| Formula | Case | Functional | Remark | Result |
|---|---|---|---|---|
| amorphous-phase In2O3 | O atom (bonded to 4 In; 3.69 Å from the defect) at interstitial H (charge +1; as a hydroxyl; nearest metals In at 2.6 Å, In at 2.6 Å, In at 2.6 Å, In at 2.7 Å and In at 2.8 Å) | DFT (r2SCAN) | not checked against measurements; a learned potential made the glass; without the cell's charged background, about 0.2 eV higher per unit of positive charge; with the core hole its sign may differ | O 1s BE shift (initial state only) vs. mean O BE of the defect-free film 0.64 eV; initial-state contribution to the O 1s binding energy shift, referenced to the same atom with no defect present 0.10 eV |
| a-In-Zn-O (cation ratio In:Zn = 2:1) | In atom (with a share of the trapped electrons; neighbours O at 2.15, 2.25, 2.31 and 2.31 Å; nearest metal In at 2.77 Å; 2.65 Å from the defect) at interstitial H (charge -1; as a hydroxyl; nearest metals In at 2.5 Å, Zn at 2.5 Å, In at 2.6 Å, In at 2.7 Å and In at 3.0 Å) | HSE06 on r2SCAN geometries | such values missed their lab check, which had only other elements; a learned potential made the glass; it may ionize in a larger cell; metals trap two of the electrons, and in HSE06 such forms are almost never as stable as charge +1; the sign means little, as η is near 1 | C_Q(¹¹⁵In) 235 MHz; electric-field-gradient (EFG) asymmetry η 0.99 |